Calculated properties

compound & space group & functional & remark & formation energy from the elements [eV/atom] \\
\hline
Hg6TeSSe4 & Cm & PBEsol & - & -0.17 \\
TaCo6Al5 & Cmmm, orthorhombic & MACE-MPA-0 (machine-learned potential) & - & -0.55 \\
Ba4Mo2S5O3 & C2/m, monoclinic & SOGGA & doubtful: it includes the strain energy of another functional's geometry & -1.84 \\
Sr3GeO & Pnma & r2SCAN & - & -1.61 \\
V2OH2F2 & C2/c, monoclinic & r2SCAN & - & -1.80 \\
In3AlPSb3 & R3m, rhombohedral & r2SCAN & - & -0.24 \\
Ag2CdGeTe4 & I-4, tetragonal & r2SCAN & - & -0.22 \\
Ca2Ti2S3O3 & Fmm2, orthorhombic & MACE-MPA-0 (machine-learned potential) & - & -2.40 \\
Ta2NbW3 & Cmmm, orthorhombic & r2SCAN & - & -0.08 \\
BaCaHgBi2 & Cmc2_1, orthorhombic & MS-PBEl & doubtful: it includes the strain energy of another functional's geometry & -0.76 \\
Zr8Sn3SiGe4 & Cm, monoclinic & PET-OMat-S (machine-learned potential) & - & -0.65 \\
CaLa4Zn5 & P4/mmm, tetragonal & HSE06 & doubtful: it includes the strain energy of another functional's geometry & -0.31 \\
CoRhNi4Si6 & I4/mmm, tetragonal & r2SCAN & - & -0.28 \\
PbAtI & Cm, monoclinic & LDA & - & -0.83 \\
SrGa4O7 & C2/c & SevenNet-l3i5 (machine-learned potential) & - & -2.09 \\
AgInTeSe & Pc, monoclinic & r2SCAN & - & -0.44 \\
Na4CdAs2 & R-3m & HSE06 & - & -0.46 \\
Zn2In2S5 & R3m, rhombohedral & r2SCAN+D3(BJ) & - & -0.83 \\
Ti5V3Al2N6 & P3m1, trigonal & r2SCAN & - & -1.42 \\
ZnGeO3 & Pnma, orthorhombic & MACE-MPA-0 (machine-learned potential) & - & -1.61 \\
IrPt2PdSi4 & Pm, monoclinic & r2SCAN & - & -0.67 \\
W2Si3Ge & Amm2, orthorhombic & RPA@r2SCAN & - & 0.10 \\
Y6AsN2S2 & C2/m, monoclinic & HSE06 & doubtful: it includes the strain energy of another functional's geometry & -1.74 \\
Nb3N2 & R-3c, rhombohedral & r2SCAN & - & -1.14 \\
Sn2Pb3HgSe6 & C2/m, monoclinic & PET-MAD-S 1.6 (machine-learned potential) & - & -0.49 \\
W4SeS2Te5 & Cm, monoclinic & PET-OMat-S (machine-learned potential) & doubtful: it includes the strain energy of another functional's geometry & -0.29 \\
Ca4FeO5 & I4/m, tetragonal & r2SCAN & doubtful: the run may have ended in a false, metastable or unconverged electronic or spin state & -2.76 \\
Ba2TaN3 & C2/c & r2SCAN+SOC & doubtful: it includes the strain energy of another functional's geometry & -1.32 \\
PtPdTe4 & C2/m, monoclinic & r2SCAN & - & -0.38 \\
BaCoAuP & P4/nmm, tetragonal & SevenNet-l3i5 (machine-learned potential) & - & -0.65 \\
Zr4AgZn & P4/mmm, tetragonal & BEEF-vdW & doubtful: it includes the strain energy of another functional's geometry & -0.13 \\
Y2Nb2C3 & C2/m, monoclinic & WC & doubtful: it includes the strain energy of another functional's geometry & -0.57 \\